Task: estimate the r²SCAN+rVV10 result for C10H16Cl4N6Pd (space group P-1).
Answer: mean Bader basin volume (Pd) 21.2 Å³, mean Bader basin volume (C) 9.3 Å³, mean Bader basin volume (N) 15.0 Å³, mean Bader basin volume (H) 4.2 Å³ and mean Bader basin volume (Cl) 29.8 Å³

Task: estimate the DFT-r2SCAN result for RhCoY6 (space group Pmn2_1).
Answer: mean Bader basin volume (Y) 23.6 Å³, mean Bader basin volume (Co) 34.8 Å³ and mean Bader basin volume (Rh) 38.2 Å³

Q: What does DFT-r2SCAN give for IrMgAs (space group Pnma)?
A: The mean Bader basin volume (Mg) is 5.8 Å³, the mean Bader basin volume (Ir) is 24.1 Å³ and the mean Bader basin volume (As) is 19.3 Å³.

Q: What does r²SCAN+rVV10 give for Pb3K2Br8 (space group C2/m)?
A: The mean Bader basin volume (K) is 22.3 Å³, the mean Bader basin volume (Pb) is 25.3 Å³ and the mean Bader basin volume (Br) is 42.8 Å³.

Q: What does r²SCAN+U give for MoLaSr2O6 (space group P2_1/c)?
A: The mean Bader basin volume (Sr) is 16.9 Å³, the mean Bader basin volume (La) is 18.1 Å³, the mean Bader basin volume (Mo) is 9.4 Å³ and the mean Bader basin volume (O) is 14.6 Å³.

Task: estimate the DFT-r2SCAN result for Rh2Yb3H12 (space group P-3m1).
Answer: mean Bader basin volume (Yb) 15.7 Å³, mean Bader basin volume (Rh) 16.6 Å³ and mean Bader basin volume (H) 7.0 Å³

Task: estimate the DFT-r2SCAN result for YMg6Ag6 (space group Immm).
Answer: mean Bader basin volume (Y) 19.7 Å³, mean Bader basin volume (Mg) 9.3 Å³ and mean Bader basin volume (Ag) 30.4 Å³

Task: estimate the r²SCAN+U+rVV10 result for VAgTl2Cl6 (space group C2/m).
Answer: mean Bader basin volume (Tl) 32.9 Å³, mean Bader basin volume (Ag) 19.1 Å³, mean Bader basin volume (V) 9.1 Å³ and mean Bader basin volume (Cl) 28.1 Å³

Q: What does DFT-r2SCAN give for PdRu6V5 (space group Immm)?
A: The mean Bader basin volume (V) is 9.2 Å³, the mean Bader basin volume (Ru) is 16.9 Å³ and the mean Bader basin volume (Pd) is 15.4 Å³.

Task: estimate the r²SCAN+rVV10 result for In3La2CaTe6 (space group C2/m).
Answer: mean Bader basin volume (Ca) 15.2 Å³, mean Bader basin volume (La) 23.8 Å³, mean Bader basin volume (In) 27.7 Å³ and mean Bader basin volume (Te) 44.7 Å³

Task: estimate the r²SCAN+rVV10 result for La8Ge3SbTe4 (space group R-3m).
Answer: mean Bader basin volume (La) 24.4 Å³, mean Bader basin volume (Ge) 38.4 Å³, mean Bader basin volume (Sb) 42.7 Å³ and mean Bader basin volume (Te) 43.7 Å³

Task: estimate the DFT-r2SCAN result for VFeNiGa (space group I-4m2).
Answer: mean Bader basin volume (V) 9.9 Å³, mean Bader basin volume (Fe) 12.5 Å³, mean Bader basin volume (Ni) 12.8 Å³ and mean Bader basin volume (Ga) 12.8 Å³